Computed values

| compound | space group | case | functional | result | expt. |
|---|---|---|---|---|---|
| MgO | No. 123 | - | rev-vdW-DF2 | calculated density 2.084 g/cc; mean nearest-neighbour (NN) spacing 1.992 Å; unit-cell parameter a 2.817 Å; cell length c 4.045 Å; average nearest-neighbor distance at the 4-coordinate Mg site 1.992 Å | MgO (periclase, Fm-3m): density 3.58 g/cm³ (298 K) |
| ZrS2 | - | 2D form, uniaxial strain of +1.2% in the sheet plane, transverse to the shortest primitive vector | HSE06@PBE | theoretical energy gap 2.11 eV | - |
| Ge2Ti2Te5 | No. 164 | -1% strain applied along the [11-20] axis | rev-vdW-DF2 | volume 25.8 Å³ per atom | - |
| SnC | P63mc | at 4 GPa | PBEsol | theoretical direct band gap 1.027 eV | - |
| SrSm | No. 166 | keeping the CaSm lattice | PBE | net spin moment 3.29 Bohr magnetons per atom | - |
| 3C-SiC | - | -2% (111) biaxial strain | EDIP (force field) | elastic strain energy 13.60 meV per atom; mean biaxial stress (tension positive) -10.77 GPa | - |
| In2PAs | No. 160 | - | PBE | volume 28.0 Å³ per atom | - |
| BiSbSTe2 | No. 160 | - | PBEsol | theoretical energy gap 0.18 eV | - |